V2Ti2S5Se3 [Pm]; rev-vdW-DF2; mean distance between the titanium site and the 6 closest atoms 2.460 Å
SbGa3S4Te2 [Cm]; HSE; conduction-band effective mass 0.89 m₀
Rb2MgH4 [I4/mmm]; HSE; computed energy band gap 4.27 eV
MoPt2 [Immm]; rev-vdW-DF2; density of states N(E) averaged over approximately E_F ± 0.2 eV 0.616 states/eV per atom; average electron speed at the Fermi level 5.330 10⁵ m/s